{"formula": "Ca₂Zn₃", "sg": "Immm", "xc": "HISS", "N(E) within ~0.4 eV of E_F [states/eV per atom]": 0.434}
{"formula": "Ti3Co5", "sg": "Pbam", "xc": "DFT (PBEsol)", "N(E) within ~0.4 eV of E_F [states/eV per atom]": 0.825, "spin polarisation in the vicinity of the Fermi level [%]": -7.29, "maximum local spin moment [Bohr magnetons]": 0.188}